Simulation summary

r²SCAN run on Mg2SiO4 in Cmc21 finished: magnetic moment = 0.0 μB/atom
r²SCAN run on rubidium oxide (Rb2O) in Cmcm, No. 63 finished: magnetic moment = 0.0 μB/atom
r²SCAN run on RaPa2O6 in P-3m1, No. 164 finished: magnetic moment = 0.0 μB/atom
r²SCAN run on Cr3OsO8 in Pmmm, No. 47 finished: magnetic moment = 0.6 μB/atom
r²SCAN run on IrSn2 in Fm-3m finished: magnetic moment = 0.0 μB/atom
GGA-PBEsol run on Sc2Ti3CH2 in R-3m, No. 166 finished: magnetic moment = 0.0 μB/atom
r²SCAN run on BaRhZn2 in R-3m, No. 166 finished: magnetic moment = 0.0 μB/atom
r²SCAN run on ordered Cs0.75Na0.25Au in I-43m, No. 217 finished: magnetic moment = 0.0 μB/atom
r²SCAN+rVV10 run on chlorine trifluoride oxide (ClOF3) in P21/m, No. 11 finished: magnetic moment = 0.0 μB/atom
r²SCAN+U run on Fe3TcO6 in P1, No. 1 finished: magnetic moment = 0.3 μB/atom
r²SCAN run on Cs2SnTe3 in C2/m, No. 12 finished: magnetic moment = 0.0 μB/atom
r²SCAN run on potassium chromium disulfide (KCrS2) in Fd-3m, No. 227 finished: magnetic moment = 0.8 μB/atom
r²SCANh run on ordered K0.5Na0.5NO3 in R3m, No. 160 finished: magnetic moment = 0.0 μB/atom
r²SCAN run on PbMo6S8 in R-3 (remark: the magnetic order is undecided) finished: magnetic moment = 0.1 μB/atom
r²SCAN run on MgV2H7 in I4mm, No. 107 finished: magnetic moment = 0.0 μB/atom
r²SCAN+U run on NiFeOF3 in Pmmm, No. 47 finished: magnetic moment = 0.0 μB/atom
r²SCAN+rVV10 run on Rb2Mg(TeO3)2 in R-3m, No. 166 finished: magnetic moment = 0.0 μB/atom
r²SCAN run on Ba2LuUO6 in Fm-3m, No. 225 finished: magnetic moment = 0.0 μB/atom
r²SCAN+U run on FeF3 in Cmcm finished: magnetic moment = 0.0 μB/atom
r²SCAN run on TiVMn in Cmcm, No. 63 finished: magnetic moment = 0.1 μB/atom
r²SCAN run on Cs2HgSn in P63/mmc finished: magnetic moment = 0.0 μB/atom
r²SCAN+rVV10 run on Na2GeS3 in Cmc21, No. 36 finished: magnetic moment = 0.0 μB/atom
r²SCANh run on lithium thioindate (LiInS2) in Cm, No. 8 finished: magnetic moment = 0.0 μB/atom
r²SCAN+U+rVV10 run on Mn2Cl5 in C2/c (remark: the magnetic order is undecided) finished: magnetic moment = 1.3 μB/atom